compound	theory	log10 of the holes per cm³	supersaturation [eV]
Al/Ge co-doped 4H-SiC (N_Al = 10^19.6 cm⁻³, N_Ge = 10^19.8 cm⁻³, T_growth = 1750 °C, anion share = 1)	HSE06 defect energies in mass action	18.42	-0.0927